Hg$_{2}$Li$_{2}$PSb in R3m by DFT-LDA -> E$_{f}$ -0.32 eV per atom
AlGa$_{3}$O$_{8}$Zn$_{2}$ in R$\bar{3}$m by DFT (r2SCAN) -> E$_{f}$ -2.23 eV per atom
Rb2CaMgBi2 in P-4m2 by SOGGA -> E$_{f}$ -0.57 eV per atom
Sc$_{2}$SeSn in R$\bar{3}$m by hybrid DFT (HSE06) (remark: doubtful: it includes the strain energy of another functional's geometry) -> E$_{f}$ -1.16 eV per atom
Al$_{5}$InSb$_{6}$ in P3m1 by DFT (r2SCAN) -> E$_{f}$ -0.25 eV per atom
YInGe2O7 in C2 by r2SCAN+D3(BJ) -> E$_{f}$ -2.37 eV per atom
CrHf$_{5}$ in P4/mmm by AM05 (remark: doubtful: it includes the strain energy of another functional's geometry) -> E$_{f}$ 0.15 eV per atom
AgInGeTe2S2 in C2 by MS-B86bl -> E$_{f}$ -0.24 eV per atom